Simulation summary

GaSnBi2 in Fm-3m; AM05 (remark: without LO-TO splitting); highest Γ-point phonon frequency 91 1/cm
MgLa2FeO6 in C2/m; PBEsol; formation energy per atom -2.81 eV atom⁻¹
Sr2Cr2O5 in Pmmm; optPBE-vdW; net magnetization 0.53 μB/atom
C12H16CdN2S8 in C2/m, +0.8% isotropic strain within the (010) plane; r2SCAN+D3(BJ); cell length a 16.81 angstrom; b-axis length 7.788 angstrom; cell length c 9.417 angstrom; ρ_calc 1.739 g/cm³; average nearest-neighbor distance 1.313 angstrom; shortest N nearest-neighbour distance 1.333 angstrom
Y2CoCrO6 in R-3, same cell size and shape as La2CoCrO6; BEEF-vdW; maximum site-projected spin moment 2.722 Bohr magnetons
Cu3AgGa2Al2Te8 in C2, +0.8% isotropic strain within the (001) plane; HSE06; calculated smallest direct gap 0.944 eV; total energy per atom referenced to zero strain 1.883 meV/atom; avg. in-plane stress (+ = tension) -0.231 GPa
NbCo4Ge5 in P4/mmm; PBEsol; mean atomic volume 12.8 Å3/atom
Hf3SnO8 in P-4m2; PBEsol; electron effective mass 0.44 m₀